Simulation summary

baddeleyite (zirconia), niobium on the zirconium site paired with chlorine on the oxygen site, charge -1, spin 1/2, on the O site with 3 Zr at a mean 2.09 Å, about C1 symmetry, nucleus: Cl with 1 Nb at 2.39 Å, 2 Zr at 2.45 to 2.61 Å and 3 O at 2.64 to 2.72 Å, part of the defect, 2.39 Å from the atom with the most spin by PBEsol on HSE06 geometries -> quadrupole coupling eQVzz/h of ³⁵Cl 12.1 MHz, net spin on the atom (in its Voronoi cell) 0.028 electrons